Simulation summary

compound; symmetry; system; functional; work function [eV]
LaPtPdIn (112̄0) surface; R3m; thickness t = 4.6 Å; r2SCAN+SOC; 3.82
IrCoPtAl; P4mm; (110) surface, 7.8 Å film; HISS; 4.80
HfPd₂Ag (110) surface; P4/mmm; thickness t = 7.2 Å; r2SCAN; 4.41
Pd₃AgTe (010) surface; P2₁/m; thickness t = 9.4 Å; r2SCAN+SOC; 4.62
AuGa; -; (101̄0) surface slab, roughly 10 Å in thickness, outermost Ga sites occupied by Pb; vdW-DF-cx; 3.70
Nb2AsP; Imm2; (010) surface, 10.2 Å film; rMS-RPBEl; 4.44
TiPdIn; -; (101̄0) surface slab, roughly 8 Å in thickness, outermost In sites occupied by Ga; TM; 4.87
BaZnGa; P63/mmc; (11-20) surface, 4.4 Å film; r2SCAN+SOC; 2.78